Calculated properties

1. fluorinated anatase TiO2(101), with 5.2 terminal F and 5.2 bridging F per nm², etch step *TiF2 + *O + HF(g) + H2O(g) → *TiF2-F + *O-H + H2O(g) (HF splitting its H-F bond over TiF2 and O, with H2O as the proton's relay), 1.16 nm² surface cell: r²SCAN+rVV10 d_Ti-F (new bond, product) 2.00 Å, d_O-H (new bond, product) 0.97 Å
2. β-Si3N4(0001) with surface group densities of 6.0 nm⁻² for NH2 and 6.0 nm⁻² for NH, etch step (*N)2(*NH)TiF + HF(g) → (*N)2TiF2···*NH2 (HF adding across the Ti-N back bond (to *NH); Ti in place of the reacting Si atom), 1.50 nm² surface cell: r²SCAN+rVV10 equilibrium length of the product's new Ti-F bond 1.89 Å, equilibrium length of the product's new N-H bond 1.03 Å
3. (101)-oriented α-cristobalite SiO2 with 4.9 single surface silanol groups per square nanometer, etch step (*O)2TiF2 + HF(g) + H2O(g) → (*O)TiF3 + *OH + H2O(g) (HF breaking the Ti-O back bond, with H2O as the proton's relay; once the site has reacted with 1 HF; Ti in place of the reacting Si atom; the site also has a dative bond to *OH), 1.63 nm² surface cell: r²SCAN+rVV10 equilibrium length of the product's new Ti-F bond 1.78 Å, equilibrium length of the product's new O-H bond 0.96 Å